In2Ga3AlP6 in C2, No. 5 by DFT-PBE → mean P–neighbor distance (4 nearest neighbors) 2.450 Å
In3Al3SbP3As2 in Cm by DFT-PBEsol → mean P–neighbor distance (4 nearest neighbors) 2.494 Å, mean Sb–neighbor distance (4 nearest neighbors) 2.658 Å
Ga2Al2NAs2P in Pm by DFT-PBE → mean P–neighbor distance (4 nearest neighbors) 2.367 Å, mean As–neighbor distance (4 nearest neighbors) 2.441 Å
In5AlN4AsP in Cm, No. 8 by DFT-PBE → mean P–neighbor distance (4 nearest neighbors) 2.475 Å, mean As–neighbor distance (4 nearest neighbors) 2.589 Å
AlGaP2 in Cm, No. 8 by DFT-PBEsol → mean P–neighbor distance (4 nearest neighbors) 2.362 Å
In4Al4AsP3Bi4 in Imm2, No. 44 by DFT-PBEsol → mean P–neighbor distance (4 nearest neighbors) 2.525 Å
Al5AsP2Sb2 in P1, No. 1 by DFT-PBE → mean P–neighbor distance (4 nearest neighbors) 2.411 Å
Ga4Al2P3N3 in Pm, No. 6 by DFT-PBEsol → mean P–neighbor distance (4 nearest neighbors) 2.286 Å
Al5P3Sb2 in C2 by DFT-PBE → mean P–neighbor distance (4 nearest neighbors) 2.409 Å
In8AsPSb6 in Imm2, No. 44 by DFT-r2SCAN → mean P–neighbor distance (4 nearest neighbors) 2.647 Å
Al4SbPAs2 in Pm, No. 6 by DFT-PBE → mean P–neighbor distance (4 nearest neighbors) 2.441 Å, mean Sb–neighbor distance (4 nearest neighbors) 2.627 Å
In2GaAlAsP3 in Pmm2 by DFT-PBE → mean P–neighbor distance (4 nearest neighbors) 2.492 Å